Calculated properties

Formula, Space group, System, Functional, Result
Na2CN2, C2/m, (010) surface, r²SCAN, valence band maximum below the vacuum level 4.6 eV
triclinic Hf₃O₅, #2, -, r²SCAN, density ρ 10.40 g/cc; cohesive energy 7.66 eV per atom; electronic DOS g(E_F) 0.049 per eV per atom